HfSnO4 (Cmmm) (+1.6% biaxial strain in the (010) plane) was studied in GGA-PBEsol (remark: without LO-TO splitting), where its maximum zone-center phonon frequency (no LO-TO splitting) equals 737 cm-1.